Computed values

We ran r²SCAN on B on Nb's site in B-Nb2O5 (C2/c) and found that its distance from the B atom to its nearest neighbour, O (charge +3) is 1.37 Å, its displacement of the B atom from the lattice site (charge +3) is 1.48 Å, its distance from the B atom to its nearest neighbour, O (charge +2) is 1.38 Å, its displacement of the B atom from the lattice site (charge +2) is 1.48 Å, its distance from the B atom to its nearest neighbour, O (charge -2) is 1.35 Å and its displacement of the B atom from the lattice site (charge -2) is 1.13 Å.